Compound; Space group; System; Functional; Remark; Result
CdMgPbSe₄Zn; #82; -1% uniaxial strain along [110]; r²SCAN; without LO-TO splitting; highest optical phonon frequency at Γ 269 1/cm
Au₃Pt; #12; -1.2% biaxial strain in the (001) plane; GGA-PBEsol; -; "near-Fermi-level density of states (DOS, window half-width ≈ 0.2 eV) 0.395 states/eV per atom; avg. Fermi velocity vF 7.842 10⁵ m/s; energy difference ΔE with respect to the unstrained lattice 1.753 meV atom⁻¹; average in-plane stress (tensile positive) -1.386 GPa"
AgAsO₄Sr; #63; -; GGA-PBEsol; -; "S-wave velocity of the polycrystalline material 2.153 km s⁻¹; Debye temperature from elastic constants 293.2 K"
Hg₂SSe; #115; -; optPBE-vdW; -; V/N 29 A^3/atom
GeO₈SiSn₂; #119; -; HSE06+BSE; -; index of refraction at 589 nm (excitons included) 1.996
Cu₄Sn; #87; +1.6% biaxial strain in the (001) plane; r²SCAN; -; strain perpendicular to the (001) plane -2.581 %
LaS₂Sc; #166; -; HSE06; -; "near-Fermi-level density of states (DOS, window half-width ≈ 0.2 eV) 0.339 states/eV per atom; avg. Fermi velocity vF 6.814 10⁵ m/s"
NaLaHfO4; P4/nmm; on the lattice of NaLaTiO4; r²SCAN+D3(BJ); -; "lowest zone-centre optic mode frequency (negative when imaginary) -46.94 1/cm; mean electronic dielectric constant ε∞ 3.829; isotropically averaged refractive index n(λ → ∞) 1.957; birefringence (ne − no) -0.032"
Al₃InN₄; #6; -1% biaxial strain in the (010) plane; DD-RSH-CAM; -; calculated band gap Eg 4.0 eV
HfCr2; Fd-3m; -; WC; -; V/N 14 A^3/atom
AsBiLu₂; #166; +2.4% biaxial strain in the (0001) plane, other dimensions held; HSE06; -; "near-Fermi-level density of states (DOS, window half-width ≈ 0.2 eV) 0.102 states/eV per atom; energy difference ΔE with respect to the unstrained lattice 14.34 meV atom⁻¹; average in-plane stress (tensile positive) 3.442 GPa"
CaSrZn; #129; -; HSE06; -; V/N 36 A^3/atom